Relaxed structures from a DFT study of an O vacancy near the interface of orthorhombic HfO2(100) on amorphous SiO2

They can include metastable forms and reference structures, such as a clean host or a free molecule. Learned potentials proposed many of the starting structures, and made any amorphous part.

A periodic cell (Hf100O347Si74, charge -2), relaxed in HSE06:
521
Lattice="11.312 11.2991 0 -11.2096 11.2991 0 0 0 25.829" pbc="T T T"
O -1.622 7.957 0.006
O -0.141 10.246 0.026
O -1.547 19.312 0.008
O 0.018 21.541 0.048
O -4.544 12.359 0.113
O 3.057 5.834 0.179
O -6.327 7.615 0.227
O 7.327 8.888 0.176
O 6.791 12.289 0.182
O 2.903 17.296 0.175
O -4.031 8.834 0.286
O -2.002 13.206 0.314
O 9.354 13.215 0.264
O 0.374 18.065 0.304
O 0.36 6.775 0.353
O -8.744 10.946 0.39
O 2.382 10.96 0.351
O 4.906 15.412 0.434
Hf -2.18 4.1 0.94
Hf 1.118 4.949 0.928
Hf -8.71 13.211 0.929
Hf 2.424 13.157 0.958
Hf -2.308 15.476 0.956
Hf 1.032 16.243 0.959
Hf -7.707 9.297 1.112
Hf -0.038 8.599 1.195
Hf 3.502 9.448 1.209
Hf 0.04 19.879 1.183
Hf 4.848 5.704 1.3
Hf 6.859 10.578 1.324
Hf -4.476 10.719 1.255
Hf 4.651 17.143 1.288
Hf -3.076 7.363 1.406
Hf -0.841 11.932 1.448
Hf 10.537 11.954 1.423
Hf 5.927 14.054 1.368
Hf -5.295 14.212 1.376
Hf -3.062 18.707 1.403
O 8.836 10.802 1.742
O -0.385 3.701 1.827
O -2.526 10.684 1.757
O -6.955 12.872 1.793
O 4.248 12.902 1.783
O -4.714 6.165 1.869
O 1.79 8.476 1.919
O -0.435 15.023 1.864
O 1.906 19.712 1.886
O 2.013 3.468 2.427
O 6.386 6.786 2.388
O -5.945 10.025 2.396
O 5.266 10.118 2.401
O 0.971 12.4 2.432
O 7.731 14.619 2.416
O 2.016 14.707 2.421
O 1.003 1.133 2.459
O -3.438 14.502 2.519
O -2.403 16.934 2.533
O -1.369 19.235 2.54
O -2.402 5.582 2.57
O -1.374 7.891 2.555
O 4.078 8.015 2.617
O 3.398 5.631 2.732
O -7.115 7.863 2.656
O -0.294 10.198 2.675
O -4.727 12.259 2.746
O 6.517 12.327 2.749
O 3.271 16.854 2.681
O -0.16 21.51 2.66
O 7.494 8.972 2.866
O 0.745 17.432 2.926
O 0.759 6.094 2.955
O -3.777 8.586 3.019
O -8.226 10.644 3.026
O 2.977 10.732 2.996
O 5.346 15.278 3.035
O -1.458 1.65 3.113
O -1.429 12.867 3.163
O -5.909 15.167 3.164
Hf -4.224 16.335 3.539
Hf 0.286 2.856 3.603
Hf -4.231 5.09 3.632
Hf 2.433 7.295 3.586
Hf -6.608 11.821 3.579
Hf 4.672 11.787 3.622
Hf 0.268 14.143 3.592
Hf 2.451 18.584 3.598
Hf -2.04 9.649 3.711
Hf 9.287 9.727 3.676
Hf 5.702 8.33 3.838
Hf 3.427 4.073 4.014
Hf -0.978 6.271 4.002
Hf -5.635 8.55 3.961
Hf 1.232 10.838 3.974
Hf -9.969 10.858 3.974
Hf -3.306 13.101 4.049
Hf 7.994 13.118 4.008
Hf 3.465 15.342 4.016
Hf -0.981 17.59 4.005
O -0.958 4.228 4.516
O -5.46 6.486 4.483
O 1.257 8.754 4.518
O -7.763 13.235 4.455
O 3.537 13.262 4.461
O -0.919 15.537 4.523
O 1.314 20.055 4.5
O 5.769 6.384 4.638
O -3.191 11.031 4.562
O 8.133 11.104 4.554
O 0.516 1.3 5.021
O -1.725 8.071 5.049
O -6.213 10.312 5.019
O 5.056 10.298 5.006
O 0.565 12.581 5.016
O -1.668 19.404 5.017
O 2.712 5.82 5.148
O -3.944 14.867 5.109
O 7.325 14.856 5.051
O 2.783 17.097 5.115
O 1.666 3.544 5.216
O -2.825 5.809 5.194
O 3.957 8.028 5.215
O 1.712 14.831 5.209
O -2.75 17.123 5.2
O -0.505 21.654 5.243
O -7.33 8.042 5.251
O -0.59 10.334 5.252
O -5.063 12.591 5.321
O 6.214 12.584 5.312
O 6.948 8.759 5.603
O 0.149 6.502 5.736
O -4.348 8.782 5.695
O -8.809 11.041 5.733
O 2.46 11.04 5.702
O 4.702 15.541 5.719
O 0.22 17.816 5.705
O -2.07 13.329 5.773
O 9.191 13.344 5.761
O -6.63 15.509 5.792
Hf 0.081 8.589 6.247
Hf 6.818 10.807 6.21
Hf 2.342 13.082 6.244
Hf 0.125 19.899 6.231
Hf -2.189 4.08 6.271
Hf 4.544 6.307 6.287
Hf -4.444 10.844 6.269
Hf -8.91 13.098 6.256
Hf -2.162 15.385 6.271
Hf 4.602 17.61 6.257
Hf 3.661 9.618 6.546
Hf 1.359 5.113 6.649
Hf -3.174 7.396 6.576
Hf -7.625 9.634 6.595
Hf -0.892 11.923 6.593
Hf 10.369 11.931 6.585
Hf 5.888 14.155 6.645
Hf 1.395 16.408 6.635
Hf -3.129 18.684 6.563
Hf -5.377 14.173 6.655
O -4.866 6.206 7.109
O 1.918 8.506 7.124
O 1.96 19.813 7.127
O -0.371 3.96 7.17
O -2.627 10.79 7.179
O 8.631 10.788 7.158
O -7.101 13.017 7.192
O 4.157 13.041 7.177
O -0.32 15.259 7.168
O -4.81 17.516 7.16
O 0.821 1.132 7.581
O -1.405 7.935 7.635
O -5.874 10.196 7.646
O 5.397 10.193 7.619
O 0.875 12.431 7.574
O -1.353 19.227 7.613
O 3.127 5.626 7.726
O -3.598 14.724 7.735
O 7.658 14.729 7.702
O 3.187 16.935 7.676
O -2.518 5.667 7.817
O -7.001 7.939 7.846
O 4.259 7.942 7.838
O -0.26 10.167 7.799
O -2.462 16.958 7.82
O -0.217 21.468 7.79
O 1.978 3.369 7.915
O 2.03 14.675 7.91
O -4.714 12.448 7.957
O 6.537 12.461 7.954
O 0.758 6.247 8.346
O -3.761 8.528 8.336
O 7.495 8.541 8.311
O 3.071 10.771 8.345
O 0.813 17.538 8.332
O -1.526 1.734 8.422
O -8.195 10.765 8.372
O -1.469 13.026 8.433
O -5.968 15.234 8.441
O 5.289 15.245 8.412
Hf 9.187 9.7 8.835
Hf 2.543 18.695 8.847
Hf 0.176 2.867 8.917
Hf -4.344 5.196 8.881
Hf 2.493 7.402 8.854
Hf -2.065 9.698 8.853
Hf -6.496 11.934 8.93
Hf 4.762 11.925 8.908
Hf 0.228 14.166 8.913
Hf -4.29 16.494 8.895
Hf -10.049 10.783 9.117
Hf 1.227 10.78 9.116
Hf -1.095 6.398 9.163
Hf -1.043 17.694 9.153
Hf 3.406 4.029 9.326
Hf -5.583 8.669 9.271
Hf 5.68 8.668 9.259
Hf -3.314 13.215 9.327
Hf 7.941 13.213 9.318
Hf 3.462 15.319 9.315
O 1.209 8.733 9.648
O 1.261 20.029 9.641
O -5.586 6.573 9.679
O 5.673 6.579 9.692
O -0.987 4.33 9.815
O -0.929 15.627 9.821
O 8.244 11.216 9.946
O -3.016 11.211 9.961
O -7.696 13.247 9.977
O 3.574 13.248 9.964
O 0.626 1.216 10.089
O 0.696 12.514 10.078
O -1.701 8.138 10.223
O -6.119 10.429 10.234
O 5.151 10.431 10.215
O 2.772 17.11 10.234
O -1.65 19.433 10.205
O 2.715 5.819 10.255
O -0.59 10.341 10.332
O -0.546 21.636 10.322
O -2.885 5.951 10.375
O -3.938 14.996 10.409
O 7.321 15.001 10.387
O -2.829 17.247 10.373
O -7.393 8.165 10.519
O 3.868 8.171 10.517
O 1.592 3.53 10.6
O -5.052 12.748 10.597
O 6.214 12.75 10.601
O 1.651 14.826 10.601
O 6.971 8.918 10.943
O -0.003 6.542 11.004
O -4.294 8.915 10.956
O -6.582 15.59 11.044
O 4.681 15.586 11.034
O 0.054 17.841 10.994
O -2.158 2.203 11.133
O -9.01 10.813 11.097
O 2.27 10.814 11.092
O -2.1 13.497 11.14
Hf 4.445 6.381 11.418
Hf 0.121 8.635 11.411
Hf 4.496 17.675 11.413
Hf 0.174 19.934 11.401
Hf -2.254 4.258 11.464
Hf -9.05 12.848 11.479
Hf 2.219 12.85 11.473
Hf -2.198 15.555 11.468
Hf -4.55 10.924 11.636
Hf 6.71 10.927 11.63
Hf -1.275 11.703 11.646
Hf 9.989 11.709 11.634
Hf 1.231 5.254 11.824
Hf -3.059 7.531 11.818
Hf 1.277 16.547 11.822
Hf -3.007 18.832 11.807
O -4.898 6.328 12.141
Hf -5.319 14.338 12.072
Hf 5.943 14.338 12.069
O -4.844 17.627 12.144
O 1.811 8.213 12.281
Hf -7.924 9.47 12.265
Hf 3.341 9.466 12.263
O 1.859 19.518 12.281
O -0.45 3.98 12.493
O -0.397 15.272 12.505
O 0.272 1.478 12.59
O -2.826 11.042 12.575
O 8.435 11.047 12.561
O 0.336 12.772 12.581
O 3.008 5.783 12.811
O 3.05 17.091 12.799
O -1.395 8.158 12.866
O -0.303 10.288 12.908
O -7.75 12.298 12.927
O 3.513 12.313 12.932
O -1.342 19.457 12.852
O -0.252 21.589 12.891
O -2.499 5.782 12.962
O -6.099 10.35 13.043
O 5.159 10.36 13.037
O -2.446 17.084 12.952
O -6.656 7.704 13.145
O 4.611 7.711 13.142
O -5.132 12.557 13.094
O 6.131 12.562 13.098
O 1.893 3.267 13.229
O 1.944 14.572 13.238
O -3.757 15.085 13.202
O 7.506 15.083 13.197
Si 0.28 2.866 13.386
Si 0.337 14.154 13.39
Si -5.176 7.193 13.55
Si 6.091 7.199 13.548
O -3.986 8.23 13.534
O 7.278 8.239 13.523
O -6.675 14.701 13.562
O 4.59 14.714 13.56
Si -6.433 11.805 13.736
Si 4.828 11.813 13.738
O 0.849 17.134 13.748
O 0.801 5.828 13.753
Si -0.944 9.255 13.993
Si -0.897 20.561 13.976
Si -3.462 5.13 14.113
O 2.731 9.839 14.147
Si -3.407 16.435 14.106
O -8.534 9.845 14.151
Si 3.157 3.49 14.348
Si 2.279 6.095 14.292
Si 3.214 14.805 14.348
Si 2.325 17.411 14.285
O -4.796 5.975 14.596
O -4.736 17.285 14.598
O 0.328 8.704 14.808
O 0.369 20.019 14.804
O -0.247 2.692 14.855
O -0.197 13.95 14.853
Si 1.905 8.896 15.138
O -2.062 9.59 15.116
O 9.184 9.598 15.088
O 2.94 16.179 15.143
Si 1.943 20.212 15.145
O 2.881 4.859 15.152
O 2.554 7.409 15.161
O 2.588 18.722 15.166
O -6.456 11.964 15.365
O 4.804 11.976 15.369
O -8.375 13.624 15.434
O 2.899 13.65 15.446
O -2.51 16.272 15.438
O -2.581 4.967 15.458
O -10.827 11.608 15.961
O 0.445 11.579 15.989
Si -0.225 1.778 16.181
Si -0.181 13.043 16.185
Si -7.129 13.113 16.318
Si 4.142 13.129 16.328
O -1.771 7.334 16.421
O -1.707 18.646 16.403
O -6.198 14.449 16.479
O 5.088 14.454 16.501
Si -2.05 8.923 16.605
O -1.736 12.84 16.577
O 9.533 12.881 16.58
Si -2.013 20.233 16.578
Si -1.881 5.752 16.698
O 1.842 9.489 16.664
Si -1.814 17.062 16.674
O 1.863 20.82 16.669
O -0.486 5.006 17.046
O -0.426 16.303 17.029
Si 0.613 10.421 17.134
Si 0.628 21.759 17.118
O -3.756 14.376 17.223
O 0.552 2.636 17.309
O 0.585 13.909 17.312
O 7.515 14.375 17.291
O -3.47 9.134 17.414
O 7.772 9.138 17.375
O -0.797 9.625 17.378
O -0.782 20.962 17.358
Si -5.208 14.886 17.675
Si 6.058 14.89 17.714
O -7.542 12.68 17.829
O 3.714 12.7 17.837
Si -2.576 13.466 17.8
Si 8.712 13.467 17.834
O -2.61 16.867 18.048
Si -0.22 3.808 18.116
O -2.664 5.559 18.083
Si -0.185 15.098 18.097
O -5.147 16.458 18.078
O 6.117 16.463 18.121
O 0.98 11.206 18.503
O -10.375 11.288 18.479
O -3.242 12.272 18.646
O -1.572 3.091 18.686
O 8.087 12.245 18.664
O -1.55 14.394 18.651
Si 7.058 8.901 18.839
Si -4.196 8.897 18.873
Si -3.905 17.098 18.941
Si -3.951 5.799 18.986
O -5.67 14.06 18.979
O 5.577 14.066 19.014
O 5.447 9.064 19.117
O 7.278 7.366 19.235
O -5.812 9.023 19.154
O -3.954 7.369 19.286
Si -6.964 13.149 19.287
Si 4.275 13.162 19.305
O 0.678 15.599 19.337
O 0.637 4.322 19.355
O 1.207 6.895 19.694
O 1.301 18.165 19.657
O -3.499 9.947 19.886
O 7.787 9.915 19.864
Si 0.327 10.915 19.95
O -1.219 11.253 19.898
Si -2.796 11.395 19.922
Si 0.378 22.203 19.944
Si 8.466 11.369 19.962
O 0.583 20.622 20.017
O 10.043 11.242 20.071
O -6.488 11.845 20.084
O 4.739 11.859 20.106
O 0.504 9.347 20.182
O 3.064 8.699 20.32
O -7.92 13.96 20.327
O 3.315 13.969 20.348
O -3.757 16.338 20.346
O -3.826 5.048 20.402
Si 1.183 5.423 20.369
O -8.194 8.686 20.374
Si 1.183 16.712 20.359
Si 4.668 8.774 20.535
Si 1.581 19.498 20.536
Si 1.544 8.209 20.583
Si -6.589 8.762 20.579
O 2.7 5.117 20.785
O 2.659 16.39 20.89
O -10.193 11.69 21.119
O 0.973 11.792 21.12
O -3.161 12.201 21.244
O -6.105 15.605 21.2
O 5.103 15.649 21.19
O -6.086 7.425 21.341
O 5.193 7.43 21.264
O 7.985 12.166 21.253
Si 3.575 3.907 21.363
Si 3.591 15.2 21.404
O 5.01 9.911 21.637
O 0.311 5.462 21.733
O -6.212 9.913 21.656
Si -6.507 11.487 21.666
Si 4.695 11.477 21.682
Si -4.604 15.915 21.652
Si 6.604 15.903 21.68
O 0.218 16.807 21.655
O 1.181 7.885 22.126
O 1.098 19.224 22.058
O 7.24 14.54 22.239
O -3.937 14.57 22.225
O 3.262 11.737 22.318
O -7.921 11.772 22.324
Si 7.25 12.946 22.424
Si -3.935 12.975 22.395
Si -9.496 11.944 22.538
Si 1.697 11.987 22.536
O -5.427 12.37 22.473
O 5.753 12.351 22.53
O -4.667 17.101 22.748
O -4.786 5.755 22.816
Si 5.492 7.042 22.819
Si 0.487 17.916 22.818
O 3.3 3.699 22.945
Si 0.559 6.585 22.888
Si -5.818 7.009 22.889
O 3.386 14.968 22.996
O 1.372 2.119 23.101
O 1.404 13.461 23.127
O 4.108 6.653 23.537
O 6.162 8.295 23.616
O 1.186 10.913 23.646
O 4.119 17.974 23.644
O -0.832 6.757 23.682
O -5.101 8.201 23.739
O -9.96 10.875 23.666
O -0.875 18.069 23.657
O -3.116 12.697 23.759
O 8.101 12.682 23.772
O 1.654 17.52 23.838
O 1.683 6.214 23.962
Si 2.477 2.86 24.07
Si 2.518 14.167 24.116
Si 2.989 6.852 24.721
Si 2.858 18.245 24.67
O -7.873 13.087 24.891
O 3.319 13.056 24.939
Si 5.942 8.504 25.201
Si -5.399 8.657 25.247
Si 1.07 11.127 25.228
O 2.702 19.773 25.156
Si -1.093 6.426 25.266
O 2.934 8.342 25.312
Si -10.047 11.083 25.254
Si -3.348 13.199 25.255
Si 7.95 13.165 25.283
Si -1.11 17.764 25.252
O 1.827 3.583 25.41
O -0.612 4.79 25.503
O 1.869 14.892 25.464
O -0.688 16.112 25.529
O -6.076 10.076 25.617
O -3.877 14.698 25.565
O 7.443 14.661 25.634
O 5.148 9.821 25.731
O 0.65 1.25 25.754
O -2.652 5.87 25.796
O 5.472 7.099 25.798
O 0.573 12.581 25.754
O -2.693 17.28 25.773
